Calculated properties

gas-phase ion-pair dissociation e⁻ + ScOCl → ScCl⁺ + O⁻ + e⁻ by r²SCAN-D4//ωB97X-D3(BJ) (remark: not checked against measurements) => thermodynamic energy threshold E$_{thr}$ at 0 K 12.25 eV
the gas-phase dissociative electron attachment e⁻ + GaI → Ga⁻ + I by B2GP-PLYP-D3(BJ)//ωB97X-D3(BJ) (remark: not checked against measurements; an atom's spin-orbit lowering may be too small) => thermodynamic energy threshold E$_{thr}$ at 0 K 3.34 eV
gas-phase dissociative ionization e⁻ + GeCl3(NHMe) → GeCl2(NHMe)⁺ + Cl + 2 e⁻ by ωB97M-V//ωB97X-D3(BJ) (remark: not checked against measurements) => thermodynamic energy threshold E$_{thr}$ at 0 K 11.31 eV
gas-phase reaction e + NbH$_3$ → NbH$_2$ + H⁺ + 2e by CCSD(T)//ωB97X-D3(BJ) (remark: not checked against measurements; a structure keeps a stray imaginary mode) => thermodynamic energy threshold E$_{thr}$ at 0 K 16.33 eV
fragmentation of a free InH molecule into the In⁻ anion and atomic hydrogen upon electron capture by CCSD(T)//ωB97X-D3(BJ) (remark: not checked against measurements; an atom's spin-orbit lowering may be too small) => thermodynamic energy threshold E$_{thr}$ at 0 K 2.16 eV
gas-phase DEA reaction ZrCl$_2$(OH) + e⁻ → ZrCl(OH) + Cl⁻ by B2GP-PLYP-D3(BJ)//ωB97X-D3(BJ) (remark: not checked against measurements; a ground state's spin is unsure) => thermodynamic energy threshold E$_{thr}$ at 0 K 1.87 eV
gas-phase ion-pair formation e⁻ + Co(MeCp)(CO)2 → Co(CO)2⁺ + MeCp⁻ + e⁻ by B2GP-PLYP-D3(BJ)//ωB97X-D3(BJ) (remark: not checked against measurements) => thermodynamic energy threshold E$_{thr}$ at 0 K 9.95 eV
gas-phase dissociative ionization e⁻ + WPhF5 → WF5 + Ph⁺ + 2 e⁻ by PBE0-D3(BJ)//ωB97X-D3(BJ) (remark: not checked against measurements) => thermodynamic energy threshold E$_{thr}$ at 0 K 10.71 eV
gas-phase reaction e + H$_2$O → OH + H⁺ + 2e by CCSD(T)//ωB97X-D3(BJ) (remark: not checked against measurements) => thermodynamic energy threshold E$_{thr}$ at 0 K 18.64 eV
the gas-phase ion-pair formation e⁻ + Zr(tBu)Cl3 → ZrCl3⁻ + tBu⁺ + e⁻ by PBE0-D3(BJ)//ωB97X-D3(BJ) (remark: not checked against measurements; a ground state's spin is unsure) => thermodynamic energy threshold E$_{thr}$ at 0 K 7.99 eV
reaction CH$_2$SiH$_3$(g) + e⁻ → SiH$_3$CH⁻(g) + H(g), parent molecule: silylmethyl radical by CCSD(T)//ωB97X-D3(BJ) (remark: not checked against measurements) => thermodynamic energy threshold E$_{thr}$ at 0 K 3.25 eV
electron-attachment-induced NH$_2$ loss from gas-phase SnF(NH$_2$)$_2$ giving SnF(NH$_2$)⁻ by PBE0-D3(BJ)//ωB97X-D3(BJ) (remark: not checked against measurements) => thermodynamic energy threshold E$_{thr}$ at 0 K 0.57 eV
the gas-phase ion-pair formation e⁻ + AlFBr → AlF⁺ + Br⁻ + e⁻ by PBE0-D3(BJ)//ωB97X-D3(BJ) (remark: not checked against measurements) => thermodynamic energy threshold E$_{thr}$ at 0 K 8.69 eV
gas-phase dissociative electron attachment e⁻ + IrCp(C2Me2)(CO) → IrCp(C2Me2)⁻ + CO, C2Me2: 2-butyne by PBE0-D3(BJ)//ωB97X-D3(BJ) (remark: not checked against measurements) => thermodynamic energy threshold E$_{thr}$ at 0 K 1.34 eV
the gas-phase dissociative electron attachment e⁻ + AlCpH → AlH + Cp⁻ by ωB97M-V//ωB97X-D3(BJ) (remark: not checked against measurements) => thermodynamic energy threshold E$_{thr}$ at 0 K 0.24 eV
gas-phase reaction e + Hf(SiCl$_3$)Cl$_3$ → Hf(SiCl$_3$)Cl$_2$⁺ + Cl + 2e with rearrangement of the fragment ion by r²SCAN-D4//ωB97X-D3(BJ) (remark: not checked against measurements) => thermodynamic energy threshold E$_{thr}$ at 0 K 11.54 eV
gas-phase ion-pair dissociation e⁻ + RhOF → RhO⁺ + F⁻ + e⁻ by ωB97M-V//ωB97X-D3(BJ) (remark: not checked against measurements) => thermodynamic energy threshold E$_{thr}$ at 0 K 9.38 eV
reaction HfF$_4$(PH$_3$)(g) + e⁻ → HfF$_4$(g) + PH$_3$⁺(g) + 2e⁻ by r²SCAN-D4//ωB97X-D3(BJ) (remark: not checked against measurements) => thermodynamic energy threshold E$_{thr}$ at 0 K 10.08 eV
dissociative electron ionisation of isolated B(CO) (products: B⁺, CO, 2 e⁻) by CCSD(T)//ωB97X-D3(BJ) (remark: not checked against measurements) => thermodynamic energy threshold E$_{thr}$ at 0 K 8.98 eV
reaction Ta(SiH$_3$)F$_4$(g) + e⁻ → Ta(SiH$_3$)F$_3$⁻(g) + F(g) by ωB97M-V//ωB97X-D3(BJ) (remark: not checked against measurements) => thermodynamic energy threshold E$_{thr}$ at 0 K 4.45 eV
reaction Ni(CO)$_2$(N$_2$)(g) + e⁻ → Ni(CO)$_2$⁻(g) + N$_2$⁺(g) + e⁻ by ωB97M-V//ωB97X-D3(BJ) (remark: not checked against measurements; the double hybrid and the other functionals disagree) => thermodynamic energy threshold E$_{thr}$ at 0 K 16.00 eV
gas-phase ion-pair formation e⁻ + TaF5(py) → TaF4(py)⁺ + F⁻ + e⁻, py: pyridine by PBE0-D3(BJ)//ωB97X-D3(BJ) (remark: not checked against measurements) => thermodynamic energy threshold E$_{thr}$ at 0 K 8.91 eV
gas-phase dissociative ionization e⁻ + MoPhCl5 → MoPhCl4 + Cl⁺ + 2 e⁻ by r²SCAN-D4//ωB97X-D3(BJ) (remark: not checked against measurements) => thermodynamic energy threshold E$_{thr}$ at 0 K 14.47 eV
gas-phase dissociative ionization e⁻ + ScCl3(NCMe) → ScCl2(NCMe)⁺ + Cl + 2 e⁻, NCMe: acetonitrile by r²SCAN-D4//ωB97X-D3(BJ) (remark: not checked against measurements) => thermodynamic energy threshold E$_{thr}$ at 0 K 11.03 eV